Calculated properties

At the hybrid DFT (HSE06) level, Fe migration by the vacancy mechanism in cubic Y2O3 (space group Ia-3) (path: the lowest for long-range travel, on Y's site, paired with a vacancy of Y, charge -3) (remark: a rival form or path lies close; not checked against measurements) shows a migration volume (positive if pressure raises the barrier) of -3.3 Å³. According to DFT (PBEsol), Ag migration by the interstitial mechanism in zinc-blende GaAs (space group F-43m) (path: the lowest for long-range travel, charge +1) (remark: a rival form or path lies close; the same calculation in r2SCAN missed its lab check) has a migration volume (positive if pressure raises the barrier) of 4.0 Å³, a dE_m/dε for in-plane biaxial strain, (001) plane (ε > 0 in tension) of -19 meV/%, a smallest signed change in migration barrier per unit tensile strain over all orientations, uniaxial stress along [110] of -21 meV/% and a largest (most positive) strain coefficient of the migration energy among orientations, under uniaxial tension along [110] of 3 meV/%. At the DFT (r2SCAN) level, Y migration by the vacancy mechanism in cubic Sc2O3 (space group Ia-3) (path: the lowest for long-range travel along one line, on Sc's site, paired with a vacancy of Sc, charge -3) (remark: a rival form or path lies close; not checked against measurements) shows a migration volume (positive if pressure raises the barrier) of 0.6 Å³, a lowest slope of migration energy vs. tensile biaxial strain in the (001) plane among hop orientations of -135 meV/%, a strain derivative of the migration barrier for biaxial strain in the (001) plane (tensile positive), maximum over orientations of 112 meV/%, a smallest signed change in migration barrier per unit tensile strain over all orientations, uniaxial stress along [110] of -132 meV/% and a largest (most positive) strain coefficient of the migration energy among orientations, under uniaxial tension along [110] of 77 meV/%.